Simulation summary

Ca4In2N (I41/amd) | r2SCAN, from the Fermi surface | mean plasma energy ħω_p: 2.55 eV
W2GeAs3 (P-4m2) | r2SCAN, from the Fermi surface | mean plasma energy ħω_p: 3.97 eV
LiAl (Pm-3m) | r2SCAN, from the Fermi surface | mean plasma energy ħω_p: 7.66 eV
Ba2Ni3N2 (Aea2) | r2SCAN, from the Fermi surface | mean plasma energy ħω_p: 2.13 eV